Simulation summary

Th2Al2C3 (Pnnm) by DFT (r2SCAN) -> colour CIELAB (L*) 74, colour CIELAB (a*) 0.00, colour CIELAB (b*) -1, colour CIELAB (C*) 1
Zr3Pd2CuZn3 (P-62m) by DFT (r2SCAN) -> colour CIELAB (L*) 81, colour CIELAB (a*) -1, colour CIELAB (b*) 5, colour CIELAB (C*) 5
ordered V2Sn0.5Si0.5C (P-6m2) by DFT (r2SCAN) -> colour CIELAB (L*) 76, colour CIELAB (a*) 1, colour CIELAB (b*) 6, colour CIELAB (C*) 6
WCrMnAl (F-43m) by DFT (r2SCAN) -> colour CIELAB (L*) 79, colour CIELAB (a*) -2, colour CIELAB (b*) -4, colour CIELAB (C*) 4
La3B4 (Immm) by DFT (r2SCAN) -> colour CIELAB (L*) 74, colour CIELAB (a*) 5, colour CIELAB (b*) 2, colour CIELAB (C*) 5
Fe1 Mo1 V4 (P4/mmm) by DFT (r2SCAN) -> colour CIELAB (L*) 82, colour CIELAB (a*) 0.00, colour CIELAB (b*) 3, colour CIELAB (C*) 3
Au1 La6 Pt5 (C2/m) by DFT (r2SCAN) -> colour CIELAB (L*) 91, colour CIELAB (a*) -16, colour CIELAB (b*) 62, colour CIELAB (C*) 64
La2Rh4Sn3Ge (P-4m2) by DFT (r2SCAN) -> colour CIELAB (L*) 75, colour CIELAB (a*) -3, colour CIELAB (b*) 3, colour CIELAB (C*) 5
KTlAgCl4 (Cmcm) by r2SCAN+rVV10 -> colour CIELAB (L*) 26, colour CIELAB (a*) 18, colour CIELAB (b*) -5, colour CIELAB (C*) 19
Bi1 Hf1 (Pmmn) by r2SCAN+rVV10 -> colour CIELAB (L*) 74, colour CIELAB (a*) 0.00, colour CIELAB (b*) 1, colour CIELAB (C*) 1
La2 P1 Pd2 Pt4 (I4/mmm) by DFT (r2SCAN) -> colour CIELAB (L*) 72, colour CIELAB (a*) 4, colour CIELAB (b*) -2, colour CIELAB (C*) 5
La3AgGa3Ge2 (P-62m) by DFT (r2SCAN) -> colour CIELAB (L*) 82, colour CIELAB (a*) 0.00, colour CIELAB (b*) 4, colour CIELAB (C*) 4
La6 P3 S2 Se1 (C2/m) by r2SCAN+rVV10 -> colour CIELAB (L*) 53, colour CIELAB (a*) -10, colour CIELAB (b*) -11, colour CIELAB (C*) 15
PdPtIn (C2/m) by DFT (r2SCAN) -> colour CIELAB (L*) 80, colour CIELAB (a*) 0.00, colour CIELAB (b*) 4, colour CIELAB (C*) 4
C1b MgAgAs by DFT (r2SCAN) -> colour CIELAB (L*) 67, colour CIELAB (a*) 3, colour CIELAB (b*) 5, colour CIELAB (C*) 6
Sc2PdGe (P21/m) by DFT (r2SCAN) -> colour CIELAB (L*) 77, colour CIELAB (a*) 0.00, colour CIELAB (b*) 10, colour CIELAB (C*) 10
Ir1 N1 Ti6 (P-1) by DFT (r2SCAN) -> colour CIELAB (L*) 79, colour CIELAB (a*) -1, colour CIELAB (b*) 2, colour CIELAB (C*) 2
As4 Ca3 Pt2 (C2/m) by DFT (r2SCAN) -> colour CIELAB (L*) 70, colour CIELAB (a*) 0.00, colour CIELAB (b*) 1, colour CIELAB (C*) 1
Ca3 Pt2 (R-3) by DFT (r2SCAN) -> colour CIELAB (L*) 73, colour CIELAB (a*) 4, colour CIELAB (b*) 5, colour CIELAB (C*) 6
Sr2NiPdIn4 (Amm2) by DFT (r2SCAN) -> colour CIELAB (L*) 77, colour CIELAB (a*) -1, colour CIELAB (b*) -1, colour CIELAB (C*) 2
B2 Rh2 Sr1 (I4/mmm) by DFT (r2SCAN) -> colour CIELAB (L*) 69, colour CIELAB (a*) 0.00, colour CIELAB (b*) 5, colour CIELAB (C*) 5
Mn2 Si1 (I4/mmm) by DFT (r2SCAN) -> colour CIELAB (L*) 77, colour CIELAB (a*) 3, colour CIELAB (b*) -2, colour CIELAB (C*) 4
C1 Ir1 Mg1 Ni2 (P4/mmm) by DFT (r2SCAN) -> colour CIELAB (L*) 75, colour CIELAB (a*) 0.00, colour CIELAB (b*) 6, colour CIELAB (C*) 6
Al1 Cu1 Zn1 (Imm2) by DFT (r2SCAN) -> colour CIELAB (L*) 90, colour CIELAB (a*) -1, colour CIELAB (b*) 4, colour CIELAB (C*) 4